Computed values

When the ligand substitution [Cr(C2H3O2)(H2O)5]²⁺ + C2H3O2⁻ ⇄ [Cr(C2H3O2)2(H2O)4]⁺ + H2O in aqueous medium (ligand, in any protonation state: acetate) is calculated with PBE0-D3(BJ)/SMD//B3LYP-D4 with 12 explicit outer waters (remark: the same calculation in ωB97M-V/SMD missed its lab check; the method's mean absolute error on like measurements is 3.3 log units), the base-10 logarithm of the binding constant K at 25 °C is 4.4.